DFT results

alpha-cristobalite SiO₂ (101) surface carrying 4.9 × 10¹⁴ single silanols/cm², band of the O-H stretch of OH bonded to Si (one mode per cell) at the reacting site after the step O-H* + MoCl5 → O-MoCl4* + HCl, 1.6 nm² cell; r²SCAN+rVV10 (remark: the product may have lower forms); bond length averaged over the stretching bonds: 0.962 Å; k_∥ (Cartesian, interatomic, along the bond): 49.8 eV/Å²